Calculated properties

DFT (r2SCAN) gives an O atom (bonded to 1 Ga and 2 Zn; 2.85 Å from the defect) at an O vacancy holding two H (charge +2; as one H on metal and a hydroxyl; the missing O was bonded to 2 Ga and 1 Zn; nearest metals Ga at 1.8 Å, Ga at 1.9 Å, Zn at 2.3 Å, Zn at 2.7 Å and Zn at 3.6 Å) in amorphous Ga-Zn oxide (Ga:Zn = 1:2) (remark: such values missed their lab check; a learned potential made the glass) a C_Q(¹⁷O) of 5.69 MHz and an EFG tensor asymmetry of 0.53. LAK on r2SCAN geometries predicts that an O atom (bonded to 1 In, 1 Ga and 1 Zn; 2.95 Å from the defect) at an O vacancy holding two H (charge 0; as two H on metals; the missing O was bonded to 2 In, 1 Ga and 1 Zn; nearest metals In at 2.0 Å, Ga at 2.3 Å, In at 2.5 Å, Zn at 2.5 Å and Zn at 3.4 Å) in low-density amorphous InGaZnO4 (4.75 g/cm³) (remark: such values missed their lab check; a learned potential made the glass) has a C_Q(¹⁷O) of 4.64 MHz. LAK on r2SCAN geometries predicts that an O atom (bonded to 3 In and 1 Ga; 2.57 Å from the defect) at an O vacancy holding one H (charge +1; as H on metal; the missing O was bonded to 2 In and 2 Ga; nearest metals In at 2.0 Å, Ga at 2.3 Å, In at 2.3 Å, Ga at 2.4 Å and In at 2.9 Å) in amorphous In-Ga-Zn-O (In:Ga:Zn = 3:2:1) (remark: such values missed their lab check; a learned potential made the glass; the sign means little, as η is near 1) has a C_Q(¹⁷O) of 1.62 MHz. DFT (r2SCAN) predicts that an O atom (bonded to 3 In and 1 Zn; 2.45 Å from the defect) at an O vacancy (charge +2; the missing O was bonded to 4 In and 1 Zn; nearest metals Zn at 2.2 Å, In at 2.5 Å, In at 2.6 Å, In at 2.7 Å and In at 2.8 Å) in amorphous In-Zn mixed oxide with a molar In-to-Zn ratio of 5:1 (remark: such values missed their lab check; a learned potential made the glass; the sign means little, as η is near 1) has a C_Q(¹⁷O) of -1.32 MHz and an EFG tensor asymmetry of 0.96. LAK on r2SCAN geometries gives an O atom (bonded to 1 In and 2 Ga; 2.75 Å from the defect) at an O vacancy holding two H (charge 0; as two H on metals; the missing O was bonded to 2 In, 1 Ga and 1 Zn; nearest metals In at 1.8 Å, Ga at 2.1 Å, Zn at 2.4 Å, In at 2.4 Å and In at 3.4 Å) in amorphous In-Ga-Zn-O (In:Ga:Zn = 2:3:1) (remark: such values missed their lab check; a learned potential made the glass) a C_Q(¹⁷O) of 4.51 MHz. LAK on r2SCAN geometries gives an O atom (bonded to 1 Ga and 2 Zn at 1.79 to 1.95 Å) in amorphous Ga-Zn oxide (Ga:Zn = 1:1) (defect-free, quenched sample 2) (remark: such values missed their lab check; a learned potential made the glass; the sign means little, as η is near 1) a C_Q(¹⁷O) of -4.48 MHz. DFT (r2SCAN) predicts that an O atom (bonded to 3 In; 3.14 Å from the defect) at an O vacancy holding one H (charge -1; as H on metal; the missing O was bonded to 1 In, 1 Ga and 2 Zn; nearest metals Zn at 1.6 Å, In at 2.0 Å, In at 2.2 Å, Zn at 2.3 Å and Ga at 3.0 Å) in amorphous In-Ga-Zn-O (In:Ga:Zn = 4:2:3) (remark: such values missed their lab check; a learned potential made the glass; it may ionize in a larger cell; metals trap two of the electrons, and in HSE06 such forms are almost never as stable as charge +1) has a C_Q(¹⁷O) of 5.81 MHz and an EFG tensor asymmetry of 0.21. r2SCAN with semicore states gives an O atom (bonded to 2 In and 2 Zn at 1.91 to 2.43 Å) in amorphous In-Ga-Zn-O (In:Ga:Zn = 2:1:3) (melt-quench model no. 1, without defects) (remark: such values missed their lab check; a learned potential made the glass) a C_Q(¹⁷O) of -1.48 MHz. LAK on r2SCAN geometries gives an O atom (bonded to 2 In and 2 Ga at 1.91 to 2.26 Å) in amorphous In-Ga mixed oxide with a molar In-to-Ga ratio of 2:1 (melt-quench model no. 1, without defects) (remark: such values missed their lab check; a learned potential made the glass) a C_Q(¹⁷O) of 2.32 MHz. HSE06 on r2SCAN geometries predicts that an O atom (bonded to 2 In and 2 Zn; 3.51 Å from the defect) at an O vacancy (charge +2; the missing O was bonded to 2 In and 2 Zn; nearest metals Zn at 2.4 Å, In at 2.4 Å, In at 2.4 Å, Zn at 2.9 Å and Zn at 3.4 Å) in amorphous In-Ga-Zn-O (In:Ga:Zn = 1:1:4) (remark: such values missed their lab check; a learned potential made the glass) has a C_Q(¹⁷O) of 2.35 MHz. LAK on r2SCAN geometries predicts that an O atom (bonded to 3 In and 1 Zn; to 2 In and 1 Zn without the defect; 3.61 Å from the defect) at interstitial H (charge -1; as a hydroxyl; nearest metals In at 2.5 Å, Zn at 2.6 Å, In at 2.7 Å, In at 2.9 Å and In at 2.9 Å) in amorphous In-Zn oxide (In:Zn = 2:1) (remark: such values missed their lab check; a learned potential made the glass; it may ionize in a larger cell; metals trap two of the electrons, and in HSE06 such forms are almost never as stable as charge +1; includes a lasting rearrangement of the glass) has a C_Q(¹⁷O) of -2.43 MHz. LAK on r2SCAN geometries predicts that an O atom (bonded to 4 In at 2.11 to 2.23 Å) in In2O3 with an amorphous structure (melt-quench model no. 1, without defects) (remark: such values missed their lab check; a learned potential made the glass; the sign means little, as η is near 1) has a C_Q(¹⁷O) of -1.96 MHz. DFT (r2SCAN) gives an O atom (bonded to 2 In, 1 Ga and 1 Zn; 3.94 Å from the defect) at interstitial H (charge -1; as H on metal; nearest metals In at 1.8 Å, In at 1.9 Å, Ga at 3.1 Å, Ga at 3.3 Å and In at 3.3 Å) in amorphous In-Ga-Zn oxide (In:Ga:Zn = 10:1:1) (remark: such values missed their lab check; a learned potential made the glass; usually not the lowest form at this charge; includes a lasting rearrangement of the glass) a C_Q(¹⁷O) of -2.95 MHz and an EFG tensor asymmetry of 0.79. HSE06 on r2SCAN geometries predicts that an O atom (bonded to 2 Ga and 1 Zn at 1.86 to 2.01 Å) (the higher in coupling of 2 such) in amorphous In-Ga-Zn-O (In:Ga:Zn = 2:2:1) (melt-quench model no. 1, without defects) (remark: such values missed their lab check; a learned potential made the glass) has a C_Q(¹⁷O) of 6.30 MHz. DFT (r2SCAN) gives an O atom (bonded to 1 In, 1 Ga and 2 Zn; 3.94 Å from the defect) at an O vacancy holding one H (charge -1; as H on metal; the missing O was bonded to 4 In; nearest metals In at 1.9 Å, In at 2.0 Å, In at 2.3 Å, In at 2.3 Å and Ga at 3.5 Å) in amorphous In-Ga-Zn-O (In:Ga:Zn = 3:1:2) (remark: such values missed their lab check; a learned potential made the glass; metals trap two of the electrons, and in HSE06 such forms are almost never as stable as charge +1) a C_Q(¹⁷O) of -2.45 MHz and an EFG tensor asymmetry of 0.10. HSE06 on r2SCAN geometries predicts that an O atom (bonded to 4 Zn; 2.98 Å from the defect) at an O vacancy holding one H (charge +1; as H on metal; the missing O was bonded to 1 In, 2 Ga and 1 Zn; nearest metals Ga at 1.8 Å, Zn at 1.9 Å, In at 2.6 Å, Ga at 2.9 Å and Ga at 3.3 Å) in amorphous In-Ga-Zn oxide (In:Ga:Zn = 1:3:6) (remark: such values missed their lab check; a learned potential made the glass; includes a lasting rearrangement of the glass) has a C_Q(¹⁷O) of 1.60 MHz. LAK on r2SCAN geometries predicts that an O atom (bonded to 1 In and 3 Zn at 1.91 to 2.16 Å) in amorphous In-Zn mixed oxide with a molar In-to-Zn ratio of 1:5 (melt-quench model no. 2, without defects) (remark: such values missed their lab check; a learned potential made the glass) has a C_Q(¹⁷O) of -1.55 MHz. HSE06 on r2SCAN geometries gives an O atom (of a hydroxyl; neighbours Ga at 1.96 Å (which has 5 O), Zn at 2.21 Å (5 O); H at 0.966 Å; 0.97 Å from the defect) at interstitial H (charge -1; as a hydroxyl; nearest metals Ga at 2.4 Å, Zn at 2.6 Å, In at 2.9 Å, Zn at 3.0 Å and Zn at 3.0 Å) in amorphous In-Ga-Zn-O (In:Ga:Zn = 1:3:2) (remark: such values missed their lab check; a learned potential made the glass; metals trap two of the electrons, and in HSE06 such forms are almost never as stable as charge +1; includes a lasting rearrangement of the glass; the sign means little, as η is near 1) a C_Q(¹⁷O) of 7.19 MHz and an EFG tensor asymmetry of 0.99. r2SCAN with semicore states gives an O atom (bonded to 1 In, 1 Ga and 1 Zn at 1.84 to 2.07 Å) in amorphous In-Ga-Zn-O (In:Ga:Zn = 1:2:1) (melt-quench model no. 2, without defects) (remark: such values missed their lab check; a learned potential made the glass) a C_Q(¹⁷O) of 4.79 MHz. HSE06 on r2SCAN geometries predicts that an O atom (bonded to 2 In and 2 Zn; 3.73 Å from the defect) at an O vacancy holding one H (charge -1; as H on metal; the missing O was bonded to 4 In; nearest metals In at 1.9 Å, In at 2.2 Å, In at 2.3 Å, In at 2.7 Å and Zn at 2.9 Å) in amorphous In-Zn mixed oxide with a molar In-to-Zn ratio of 1:2 (remark: such values missed their lab check; a learned potential made the glass; it may ionize in a larger cell; metals trap two of the electrons, and in HSE06 such forms are almost never as stable as charge +1) has a C_Q(¹⁷O) of 2.13 MHz. LAK on r2SCAN geometries gives an O atom (bonded to 4 Zn; 3.01 Å from the defect) at an O vacancy (charge 0; the missing O was bonded to 2 Ga and 1 Zn; nearest metals Ga at 1.4 Å, Ga at 1.6 Å, Zn at 1.7 Å, Zn at 3.3 Å and Zn at 3.4 Å) in amorphous Ga-Zn mixed oxide with a molar Ga-to-Zn ratio of 1:5 (remark: such values missed their lab check; a learned potential made the glass) a C_Q(¹⁷O) of -1.96 MHz. DFT (r2SCAN) predicts that an O atom (bonded to 1 In, 1 Ga and 2 Zn; 3.29 Å from the defect) at interstitial H (charge +1; as a hydroxyl; nearest metals Zn at 2.2 Å, Zn at 2.5 Å, In at 2.6 Å, In at 2.8 Å and In at 2.8 Å) in amorphous In-Ga-Zn-O (In:Ga:Zn = 1:1:2) (remark: such values missed their lab check; a learned potential made the glass) has a C_Q(¹⁷O) of 3.33 MHz and an EFG tensor asymmetry of 0.48. LAK on r2SCAN geometries gives an O atom (bonded to 1 In and 2 Ga; 3.80 Å from the defect) at an O vacancy holding one H (charge -1; as H on metal; the missing O was bonded to 3 Ga; nearest metals Ga at 2.1 Å, Ga at 2.2 Å, Ga at 2.3 Å, Ga at 3.1 Å and Ga at 3.7 Å) in amorphous In-Ga mixed oxide with a molar In-to-Ga ratio of 1:5 (remark: such values missed their lab check; a learned potential made the glass; metals trap two of the electrons, and in HSE06 such forms are almost never as stable as charge +1; includes a lasting rearrangement of the glass) a C_Q(¹⁷O) of 3.48 MHz. LAK on r2SCAN geometries gives an O atom (bonded to 3 Ga at 1.83 to 2.05 Å) (the lower in coupling of 2 such) in amorphous In-Ga mixed oxide with a molar In-to-Ga ratio of 1:1 (melt-quench model no. 3, without defects) (remark: such values missed their lab check; a learned potential made the glass) a C_Q(¹⁷O) of 4.49 MHz.